Computed values

Compound; Symmetry; Theory; Result
NiCuAl; Pnma, No. 62; DFT-r2SCAN; "unscreened free-carrier plasma energy ħω_p 5.79 eV; minimum unscreened plasma energy over polarizations 4.70 eV; lowest plasmon energy ħω_pl 17.12 eV; negative of the ratio of the real to the imaginary part of the permittivity at 633 nm 0.34; fraction of incident sunlight absorbed by an opaque specimen 36 %; visible transmittance T_vis at a film thickness of 10 nm 30 %"
Rb3PaO4; P2/c; DFT-r2SCAN; "mh* along [101] 2.3 mₑ; effective mass of holes in the b direction 2.7 mₑ; hole effective mass at 6° from [10−1] 7.1 mₑ"
C7H7Ag2BrO8S; P-1; r²SCAN+rVV10 shifted to the HSE06 gap; "589 nm refractive index for polarization 47° off the c-axis 1.64; refractive index at 589 nm for light polarized at 42° to a 1.94; principal refractive index at 589 nm (37° from b) 1.99"
RhAuZn₄; Immm, No. 71; DFT-r2SCAN; "per-atom electron population of the occupied Rh(4d) states 8.8; band center ε_4d − EF of occupied Rh states -2.40 eV; per-atom electron population of the occupied Au(5d) states 9.7; band center ε_5d − EF of occupied Au states -5.38 eV; per-atom electron population of the occupied Zn(3d) states 10; band center ε_3d − EF of occupied Zn states -7.91 eV"